monoclinic CsCdVBr<sub>6</sub> [C2, no. 5]; r2SCAN+U+rVV10; distance to the next valence band of its spin: 0.04 eV
SrVTeO6 [P-31c]; r2SCAN meta-GGA; distance to the next valence band of its spin: 0.00 eV
monoclinic Li<sub>2</sub>UV<sub>2</sub>S<sub>6</sub> [C2/m, no. 12]; r2SCAN meta-GGA; distance to the next valence band of its spin: 0.18 eV
tetragonal Ag<sub>2</sub>IrF<sub>6</sub> [P4<sub>2</sub>/mnm, no. 136]; r2SCAN meta-GGA; distance to the next valence band of its spin: 0.06 eV
trigonal KYPuCl<sub>6</sub> [P-31c, no. 163]; r2SCAN+rVV10; distance to the next valence band of its spin: 0.00 eV
tetragonal MnCrNbO<sub>6</sub> [P4<sub>2</sub>nm, no. 102]; r2SCAN+U; distance to the next valence band of its spin: 0.00 eV
AgCdFeF6 [P42nm]; r2SCAN+U; distance to the next valence band of its spin: 0.00 eV
monoclinic Tl<sub>5</sub>MnBr<sub>8</sub> [C2, no. 5]; r2SCAN+U+rVV10; distance to the next valence band of its spin: 0.01 eV